| Compound | Case | Theory | Remark | ¹⁷O NQCC [MHz] |
|---|---|---|---|---|
| monoclinic HfO2 | Ti–Ca defect pair (Ti_Hf–Ca_Hf), charge -1, spin 1/2, about C1 symmetry, nucleus: O with 3 Hf at 2.05 to 2.13 Å, 2.73 Å from the atom with the most spin | DD-PBE0 on HSE06 geometries | this charge is never the stable one; the sign means little, as η is near 1 | 0.68 |